Calculated properties

Q: What does DFT (r2SCAN) give for Sc3Ag3TeSe5 (space group No. 157)?
A: The hole eff. mass (directional harmonic avg.) is 0.297 m0, the GH is 20.27 GPa, the VRH Young's modulus is 55.14 GPa, the ΔE_mix vs. P-3m1 ScAgTe2 and P-3m1 ScAgSe2 is 5.216 meV per atom, the Poisson's ratio (Hill) is 0.360 and the longitudinal sound velocity vl (polycrystalline) is 3.929 km s⁻¹.

Task: estimate the PBEsol+D3(BJ) result for Bi4STe4Se (space group No. 8).
Answer: hole eff. mass (directional harmonic avg.) 0.205 m0

Task: estimate the DFT (LDA) result for VTeI (space group No. 11) (remark: doubtful: the gap is so narrow that the bands may be inverted).
Answer: hole eff. mass (directional harmonic avg.) 3.582 m0

Task: estimate the HLE17 result for Ag2B2SSe3 (space group No. 5) (remark: doubtful).
Answer: hole eff. mass (directional harmonic avg.) 0.965 m0

Task: estimate the DFT-PBEsol result for Sc2Ag2Cr3WO16 (space group No. 115).
Answer: hole eff. mass (directional harmonic avg.) 2.188 m0 and ΔE_mix vs. I-4m2 ScAgCr2O8 and I-4m2 ScAgW2O8 -16.91 meV per atom

Q: What does DFT (r2SCAN) give for trigonal potassium hexahydridosilicate?
A: The hole eff. mass (directional harmonic avg.) is 0.977 m0.

Q: What does DFT (r2SCAN) give for Ba2HfZr2O8 (space group No. 12) (remark: doubtful)?
A: The hole eff. mass (directional harmonic avg.) is 2.675 m0.

Q: What does MS2 give for Sb4SiS8 (space group No. 216)?
A: The hole eff. mass (directional harmonic avg.) is 0.674 m0 and the median energy of optical transitions is 4.006 eV.